When Mo substituting for V (8-fold site) in V5W4 in I4/mmm (1 in 15) is calculated with r2SCAN meta-GGA, the density of states within about 0.4 eV of the Fermi level is 0.961 states/eV per atom.

We ran SCAN on hexagonal ZrHf$_5$O$_6$ in P$\bar{6}$ and found that its density of states within about 0.4 eV of the Fermi level is 0.044 states/eV per atom.